{"formula": "Ag2K2PuSe4", "sg": "C2/m", "xc": "r2SCAN+rVV10", "distance to the next valence band of its spin [eV]": 0.01}
{"formula": "PPd8Si2", "sg": "C2/m", "xc": "r2SCAN", "resistivity times mean free path along worst axis [×10⁻¹⁶ Ω m²]": 24.9}